Within harmonic transition-state theory on RPBE//rev-vdW-DF2, the reaction Ru(MeCp)* → Ru* + (MeCp)* on Ru(0001) (remark: DFT didn't follow the whole path) is found to have a lg(k_fwd/s⁻¹) at 200 °C of -3.8, a lg(k_fwd/s⁻¹) at 300 °C of -1.1, a lg(k_fwd/s⁻¹) at 400 °C of 0.8 and a log10 of the reverse rate coefficient in s⁻¹ per surface site at 300 °C, for unit coverages of the reacting species of 5.6.
the reaction MoI* → Mo* + I* on Mo(110) was studied in harmonic transition-state theory on RPBE//rev-vdW-DF2, where its lg(k_fwd/s⁻¹) at 200 °C equals 11.0, its lg(k_fwd/s⁻¹) at 300 °C equals 11.2, its lg(k_fwd/s⁻¹) at 400 °C equals 11.3 and its log10 of the reverse rate coefficient in s⁻¹ per surface site at 300 °C, for unit coverages of the reacting species equals 10.0.